First-principles data

Crystal	Space group	System	Theory	Result	measured
CaTiAu<sub>2</sub>Ge (calcium titanium gold germanide)	I-4m2	-	GGA-PBEsol	density of states within about 0.2 eV of the Fermi level 0.580 states/eV per atom; shear modulus (Hill average) 26.61 GPa; Young's modulus (Hill average) 73.12 GPa; elastic constant C11 111.0 GPa; elastic constant C12 81.38 GPa; elastic constant C13 90.93 GPa	-
InAl2	I4/mmm	-	r²SCAN	theoretical band gap 0.00 eV	-
NiSn	P63/mmc	-	r²SCAN	lattice constant a 3.947 Å; lattice constant c 5.041 Å; density 8.664 g/cm³; mean distance to the nearest neighbour 2.562 Å; mean distance from Sn to its 6 nearest neighbours 2.604 Å	a = 4.048, c = 5.123 Å (NiAs type)
ordered Cd<sub>0.5</sub>Mg<sub>0.5</sub>S<sub>0.75</sub>Se<sub>0.25</sub>	Pmm2	at a pressure of 3 GPa	r²SCAN	static permittivity 7.3	-